Simulation summary

Crystal  Space group  Functional  Remark  Result
rhombohedral PdCoO2(01-12)/monoclinic Ga2O3(100) stack  -  r2SCAN+rVV10  -  closest atomic contact across the interface 1.90 Å; potential step due to the interface dipole 0.428 eV
Fm-3m LiBr(100) on F-43m AlAs(110)  -  r2SCAN+rVV10 with HSE06 band edges  -  VBO (LiBr relative to AlAs) -3.12 eV; CBO (LiBr relative to AlAs) 1.03 eV
Bi on In2AsP(001)  -  r²SCAN  -  specific interface energy γ_i 0.521 J/m2
β-PbF2(111)/orthorhombic Y3TaO7(110) junction  -  r2SCAN+rVV10 with HSE06 band edges  -  VBO (PbF2 relative to Y3TaO7) -0.338 eV; CBO (PbF2 relative to Y3TaO7) 0.0249 eV
tetragonal HfO2(101)/tetragonal ZrO2(101) stack  -  r2SCAN+rVV10  -  work of interfacial separation 3.09 J/m2; closest atomic contact across the interface 2.06 Å; potential step due to the interface dipole 0.108 eV
tetragonal BiOCl(001)/rhombohedral CdCN2(11-20) junction, fit 3  -  r2SCAN+rVV10 with HSE06 band edges  -  VBO (BiOCl relative to CdCN2) -2.97 eV; CBO (BiOCl relative to CdCN2) -3.21 eV
antifluorite Mg2Si(110)/cubic CsBr(110) stack  -  r2SCAN+rVV10  -  work of interfacial separation 0.498 J/m2; closest atomic contact across the interface 3.15 Å; potential step due to the interface dipole 2.42 eV
InAs/In0.0625Al0.5625Ga0.375As0.25Sb0.75 (substrate: InP(001))  -  HSE06 with spin–orbit coupling  -  CBO (In0.0625Al0.5625Ga0.375As0.25Sb0.75 relative to InAs) 1.14 eV; VBO (InAs relative to In0.0625Al0.5625Ga0.375As0.25Sb0.75) -0.296 eV; calculated bandgap of InAs 0.319 eV; calculated bandgap of In0.0625Al0.5625Ga0.375As0.25Sb0.75 1.17 eV
cubic BaO(100)/cubic Ge(100) stack  -  r2SCAN+rVV10  -  closest atomic contact across the interface 1.98 Å; potential step due to the interface dipole -3.67 eV
SiO2(101) [P41212]/hexagonal CdSe(10-10) junction, fit 2  -  r2SCAN+rVV10 with HSE06 band edges  -  VBO (SiO2 relative to CdSe) -3.14 eV; CBO (SiO2 relative to CdSe) 2.95 eV
fcc Co(100)/tetragonal SnF4(001) stack  -  r2SCAN+rVV10  this method failed a lab check: work of separation  work of interfacial separation 0.717 J/m2
cubic SrF2(111)/rhombohedral BaSiF6(11-20) stack  -  r2SCAN+rVV10  -  work of interfacial separation 0.423 J/m2; closest atomic contact across the interface 2.58 Å; potential step due to the interface dipole -0.199 eV
tetragonal ZnSiAs2(101)/half-Heusler LiZnP(110) junction  -  r2SCAN+rVV10 with HSE06 band edges  -  VBO (ZnSiAs2 relative to LiZnP) -0.0477 eV; CBO (ZnSiAs2 relative to LiZnP) -0.206 eV
HfGa10La10Sr2SiO36  P3  HSE  -  calculated E_g (with SOC) 5.53 eV
trigonal CaMg2N2(0001)/cubic GaN(111)A junction, fit 2  -  r2SCAN+rVV10 with HSE06 band edges  -  VBO (CaMg2N2 relative to GaN) -0.206 eV; CBO (CaMg2N2 relative to GaN) 0.0969 eV
P21/m MoTe2(001) on Fm-3m Li2Te(110), fit 2  -  r2SCAN+rVV10 with HSE06 band edges  this method failed a lab check: a barrier's change between two metals on one substrate  Schottky barrier to the conduction band 2.11 eV; Schottky barrier to the valence band 0.808 eV